Computed values

hexagonal U3O8, input structure: Amm2 (No. 38) by optB86b-vdW+U (remark: doubtful: it includes the strain energy of another functional's geometry) => ΔE relative to Cmmm 66.28 meV atom⁻¹